1. gas-phase dissociative ionization e⁻ + B(iPr)3 → B(iPr)2 + iPr⁺ + 2 e⁻: r²SCAN-D4//ωB97X-D3(BJ) (remark: not checked against measurements) E_th (thermochemical, 0 K) 11.10 eV
2. (Sr, Sn) co-doped layered hexagonal AlN with 12.5% Sr and 12.5% Sn on the cation sites, layers held flat, stress-free, one quasi-random Al36Sr6Sn6N48 cell: PBEsol (remark: not checked against measurements) a 3.512 Å, unit-cell dimension along the c axis 4.312 Å
3. AsH3 adsorption on hydroxylated hexagonal La2O3(0001), OH coverage 10.0 nm⁻², coverage 0.83 per nm², intact: RPBE-D3//r²SCAN+rVV10 (remark: not checked against measurements; one of several forms of this termination; the surface is metastable, as it has a lower form; a bond of the surface opens) ΔE_ads (negative means binding) -0.37 eV
4. amorphous In-Ga-Zn-O (In:Ga:Zn = 3:1:2), Ga atom (bonded to 4 O; 3.88 Å from the defect) at an O vacancy with one H 3.6 Å away (charge -1; as H on metal; the missing O was bonded to 3 In and 1 Ga; the metals nearest to the vacant site are Zn at 1.5 Å, Ga at 1.6 Å, In at 2.5 Å, Zn at 2.8 Å and Zn at 3.5 Å): LAK on r²SCAN geometries (remark: such values missed their lab check; a learned potential made the glass; it may ionize in a larger cell; metals trap two of the electrons, and in HSE06 such forms are almost never as stable as charge +1) ⁷¹Ga C_Q 12.1 MHz
5. *CH3CH → *CH3C + *H on the Si/Ti-terminated Ti5Si3(0001) facet: optB88-vdW//rev-vdW-DF2 (remark: not checked against measurements; the program warned about an electronic state) reaction energy relative to isolated adsorbed species, without coadsorbate interactions -1.06 eV
6. (100) germanium with a 2×1 dimer reconstruction and every dimer atom singly H-terminated, etch step (*Ge)2(*GeH)GeI + HI(g) → (*Ge)2GeI2 + *GeH2 (HI breaking the Ge-Ge dimer bond), 1.28 nm² cell: HSE06-D3(BJ)//r²SCAN+rVV10 (remark: not checked against measurements) reactant adsorption energy (negative if bound) -0.32 eV, product energy relative to the separated reactants -0.42 eV
7. hydroxylated (101) face of α-cristobalite SiO2 with 4.9 OH nm⁻² present as single silanols, band of the scissor of OH2 bonded to La (one mode per cell) at the reacting site after the step La-O-H* + Hf(NMe2)4 → La-O-Hf(NMe2)3* + HNMe2 (earlier: LaCp3 binds at O-H and loses Cp as CpH, then H2O replaces the grafted group's Cp with OH, releasing CpH (twice)), 1.6 nm² cell: rev-vdW-DF2 (remark: such values missed their lab check in r2SCAN+rVV10; other bonds also changed, which the equation doesn't show; the product may have lower forms) harm. freq. 1562 cm^-1
8. zinc-blende gallium arsenide [F-43m], titanium replacing gallium, charge 0, spin 1/2, about D2d symmetry, nucleus: Ga with 4 As at 2.45 to 2.46 Å, 4.04 Å from the atom with the most spin, mean of 8 alike: HSE06 (remark: the isotropic part lacks core polarization) ⁶⁹Ga principal hyperfine coupling constant (smallest in magnitude) 47.9 MHz, gallium-69 hyperfine parameter along the principal axis of second-strongest coupling 48.1 MHz, largest-magnitude principal value of the ⁶⁹Ga hyperfine tensor 53.3 MHz